Task: estimate the r2SCAN+rVV10 result for the reaction Hf(NMe2)4 → HfC8H24N4(H)* (in which the surface's O-H bond parts, with what it took from the surface in brackets; Hf(NMe2)4 = tetrakis(dimethylamido)hafnium) at a full inhibitor layer of butylphosphonic acid (bound by BuPO3H2 + OH* → PC4H10O3* + H2O; 3.3 per nm²) on a-HfO2 with a surface OH coverage of 6.7 per nm² (1.19 nm² surface unit cell) (remark: not checked against measurements; a product has no bond to the surface, and might desorb; one patch of a glass that a learned potential made).
Answer: reaction energy with the products still adsorbed, referenced to the separated reactants 0.15 eV

Q: What does harmonic transition-state theory on RPBE//rev-vdW-DF2 give for the reaction Ta((CH3)3CN)(N(CH3)2)3(NH2)* → Ta((CH3)3CN)(N(CH3)2)2(NH2)* + N(CH3)2* on N-terminated ε-TaN(10-11)?
A: The log10(k1/s⁻¹), forward step, T = 200 °C is 5.1, the log10(k1/s⁻¹), forward step, T = 300 °C is 6.3, the log10(k1/s⁻¹), forward step, T = 400 °C is 7.1 and the log10 of the reverse rate coefficient in s⁻¹ per surface site at 300 °C, for unit coverages of the reacting species is -1.6.

Q: What does transition-state theory on optB88-vdW//r2SCAN+rVV10 (no better than guessing on published processes) give for the initial uptake of HfCl4 after the inhibitor trimethoxy(propyl)silane (100 Pa; a layer with a one-molecule gap in each cell wherever it stays) on clean (111) surface of copper in comparison with amorphous TiO2 bearing 4.1 OH per square nanometer (10 Pa precursor partial pressure) (remark: r2SCAN+rVV10 missed its lab check on sticking probabilities; first steps on ideal surfaces, not a film's selectivity; one patch of a glass that a learned potential made; the limits are for a further step that takes 1 s or no time; this approach missed its lab check on selectivity; uptake on TiO2 may be too high)?
A: The lower bound on the orders of magnitude by which uptake is faster on Cu(111) than on TiO2 at 150 °C is -8.1, the lower bound on the orders of magnitude by which uptake is faster on Cu(111) than on TiO2 at 250 °C is -9.6, the lower bound on the orders of magnitude by which uptake is faster on Cu(111) than on TiO2 at 350 °C is -10.6, the upper limit of log10(R_Cu(111)/R_TiO2) for uptake at 150 °C is 0.0, the upper limit of log10(R_Cu(111)/R_TiO2) for uptake at 250 °C is 0.0 and the upper limit of log10(R_Cu(111)/R_TiO2) for uptake at 350 °C is 0.0.

Q: What does RPBE//rev-vdW-DF2 give for an adlayer of atomic Mo on Mo/Si-terminated tetragonal MoSi2(110) (1.25 nm² surface supercell) (remark: not checked against measurements; at best metastable in rev-vdW-DF2)?
A: The average formation energy per adsorbed species at 17.6 per square nanometre, referred to solid molybdenum is 0.74 eV.

Task: estimate the binary-encounter-Bethe (BEB) theory on Hartree-Fock orbitals with an ωB97M-V threshold result for gaseous Ga(CF3) (name: (trifluoromethyl)gallium) (remark: not checked against measurements).
Answer: maximum total electron-impact ionization cross section 7.34 Å² and electron kinetic energy at the ionisation cross-section peak (E_peak) 104 eV

Task: estimate the HSE06-D3(BJ)//r2SCAN+rVV10 result for the etch reaction NiCl2(s) + DME(g) → NiCl2(DME)(g) (DME = 1,2-dimethoxyethane) of periodic bulk crystal of NiCl2 (space group R-3m) (remark: only r2SCAN+rVV10 has a lab check's verdict).
Answer: overall reaction energy per removed atom 1.20 eV

Q: What does scalar-relativistic CCSD(T) give for the V + Sr system (two neutral atoms in free space) (head-on approach along the lowest potential curve found, at the stated c.m. energy) (remark: not checked against measurements)?
A: The apsis of the collision at 100 eV is 1.052 Å, the apsis of the collision at 300 eV is 0.811 Å, the apsis of the collision at 1000 eV is 0.571 Å and the apsis of the collision at 3000 eV is 0.3925 Å.

Q: What does HSE06 give for Ti on W's site beside O on Se's site in free-standing monolayer 2H-WSe2 (remark: such sites, shapes and spins missed their lab check)?
A: The minimum O–Ti distance for defect charge 0 is 1.97 Å, the Bader partial charge on the O atom, cell charge 0 is -1.20 e, the total magnetic moment (spin only) in charge state -1 is 1 μ_B, the minimum Ti–O distance for defect charge -1 is 1.97 Å, the Bader partial charge on the Ti atom, cell charge -1 is 1.69 e and the minimum O–Ti distance for defect charge -1 is 1.97 Å.

Task: estimate the r2SCAN+rVV10 result for a short-circuited SrRuO3/PbTiO3/SrRuO3 (001) capacitor with a tetragonal P4mm film and SrO-terminated electrodes (17 cation planes thick, ending in TiO2, cubic perovskite SrRuO3 strained to fit the film, abrupt single-domain model, with Al in place of all the outermost cations at its top interface, polarized toward the top interface, planes counted from the interface that the polarization points away from) (remark: not checked against measurements).
Answer: g(EF) for cation layer 7 3.2e-06 per eV per cation, g(EF) for cation layer 8 6.7e-06 per eV per cation, g(EF) for cation layer 9 6e-07 per eV per cation, g(EF) for cation layer 10 1.2e-06 per eV per cation, g(EF) for cation layer 11 9.9e-07 per eV per cation and g(EF) for cation layer 12 2.4e-06 per eV per cation

Task: estimate the r2SCAN result for an N dangling bond (backed by three Ga) near the interface of Al2O3 on GaN(0001) (1.1 Å into the GaN from interface 2, the N face, (000-1), of GaN against Al2O3, total charge 0, reaction: N• + H2 → N-H + H) (remark: one path at one site in one model; the start was held apart, and is no minimum; the released atom ends up bonded, not free; not checked against measurements).
Answer: initial-state energy, EIS, with the lone neutral dangling bond and H2 in the gas phase as the energy zero 0.60 eV

Q: What does r2SCAN-D4//ωB97X-D3(BJ) give for Fe(CO)3(PH3)(g) dissociating to Fe(CO)2(PH3)(g) and CO(g) (remark: not checked against measurements; a ground state's spin is unsure)?
A: The bond cleavage energy at 0 K is 1.79 eV.

Task: estimate the LAK on r2SCAN geometries result for a Ga atom (bonded to 4 O at 1.84 to 1.94 Å) in a-InGaZnO4 model prepared by cooling at 270 K/ps (no defects, quench #2) (remark: such values missed their lab check; a learned potential made the glass; the sign means little, as η is near 1).
Answer: C_Q (e²qQ/h) of ⁷¹Ga 28.7 MHz

Task: estimate the r2SCAN+rVV10 result for the reaction Si-O + NH3 → Si-NH2 + H-O of one molecule with one Si-O bond in amorphous Si4O5N2 (lowest found in a search over such bonds) (remark: barely checked against measurements; a learned potential made the glass; probably about 0.2 eV too low, to judge by coupled cluster on molecules).
Answer: transition-state energy relative to the gas-phase molecule and pristine glass 0.22 eV

Task: estimate the scalar-relativistic r2SCAN result for an isolated pair of neutral Nb and In atoms (lowest electronic state found, the interaction energy over the bare nuclei's repulsion) (remark: not checked against measurements).
Answer: screening function at an interatomic distance of 2.4 Å -0.000107

Task: estimate the HSE06-D3(BJ)//r2SCAN+rVV10 result for the reaction Ga(CH3)3(g) → Ga(CH3)2* + CH3* (dissociative adsorption) at the two atoms of one dimer (bare Ge and bare Ge) on otherwise hydrogen-covered germanium (001)-(2×1) surface (surface cell area 2.56 nm²) (remark: not checked against measurements).
Answer: adsorption energy before reaction, E(adsorbed) − E(separated) -0.82 eV and reaction energy ΔE, separated reactants → product -2.34 eV

Task: estimate the RPBE + harmonic transition-state theory on rescaled rev-vdW-DF2 geometries and vibrations result for diffusion of subsurface B toward the Cu(111) surface (2.0 B/nm², most stable site at 2.15–4.3 Å depth → most stable site at depth ≤ 2.15 Å) (remark: not checked against measurements).
Answer: log10 k (k in s⁻¹) at 200 °C 3.5, log10 k (k in s⁻¹) at 300 °C 5.2 and log10 k (k in s⁻¹) at 400 °C 6.4